Simulation summary

[DFT-r2SCAN] amorphous InGaZnO4 of low density (5.24 g/cm³), Ga atom (bonded to 4 O at 1.82 to 1.88 Å), defect-free, quenched sample 6 (remark: such values missed their lab check; a learned potential made the glass): ⁷¹Ga NMR quadrupolar coupling parameter C_Q = 11.5 MHz, EFG asymmetry parameter η = 0.69